Calculated properties

* open-framework Si (Si24) in Cmcm, (100)-plane biaxial strain: +3%, cell clamped out of plane: spline MEAM (force field) E<sub>strain</sub> 24.86 meV atom⁻¹, average in-plane stress (σ<sub>xx</sub> + σ<sub>yy</sub>)/2 (tensile > 0) 4.273 GPa
* tetragonal HfZr<sub>2</sub>Ti<sub>2</sub>N<sub>5</sub> (hafnium zirconium titanium nitride) in I4/mmm: GGA-PBE electronic density of states near the Fermi level (within about 0.2 eV) 0.414 states/eV per atom